Calculated properties

formula  symmetry  system  functional  remark  result  lab value
Al4PAs2Sb  Amm2  N substituting for As, 1 in 12  r²SCAN  -  unit-cell parameter a 4.022 Å; lattice constant b 8.060 Å; length of lattice vector c 11.39 Å; avg. dopant–NN distance (4 neighbors) 2.020 Å; lattice volume change on a per-atom basis -3.080 %  -
Pt2Ge  #157  Pb_Pt (11-fold site), 1 in 18  r²SCAN+SOC  doubtful: it includes the strain energy of another functional's geometry  energy of substitution 1.57 eV  -
In2AuBaSi (100) surface  #107  4.6 Å film  r²SCAN  -  electronic DOS in a window of about ±0.2 eV centered on the Fermi energy 0.531 states/eV per atom  -
Bi2O2BrI  -  neutral I-on-Br antisite in a sheet, 24-atom cell, from the pure elements  MACE-MPA-0 (machine-learned potential)  -  E_f 0.45 eV  -
ordered In0.75Al0.25Sb  #156  neutral Sb_In (site 1 of 3), 32-atom cell  r²SCAN  -  average outward movement of the atoms coordinating the defect site 0.125 Å; displacement d_max of the most displaced host atom 0.135 Å  -
NiTi  Pnma  -  OFR2  -  electronic DOS in a window of about ±0.2 eV centered on the Fermi energy 0.872 states/eV per atom  -
HfNbSeSTe2  P1  -  rVV10  doubtful: the average over energy may be far from the value at the Fermi level itself, and can even change the other way  electronic DOS in a window of about ±0.4 eV centered on the Fermi energy 0.522 states/eV per atom  -
SnRu2Mn (110) surface  #225  6.5 Å film  r²SCAN+rVV10  not the ground state  work function 4.47 eV  -
Nb5S2  P-1  neutral S-on-Nb antisite (13-fold site), 28-atom cell, Nb-rich  r²SCAN  -  E_f 2.25 eV  -
ZnSiO3  #62  -  r²SCAN  -  enthalpy of formation -2.26 eV/atom  ZnSiO3 (phase not stated): formation enthalpy = -1262 kJ/mol
TlVF2 (11-20) surface  #166  8.2 Å film  r²SCAN+D3(BJ)-ATM  doubtful: it includes the strain energy of another functional's geometry  surface energy γ 0.73 J/m^2  -
OsHfAs (10-10) surface  #189  16.9 Å film  GGA-PBEsol  -  calculated energy gap 0.00 eV  bulk OsHfAs (C22 (Fe2P type), P-62m): band gap = 0 eV (a metal, no gap)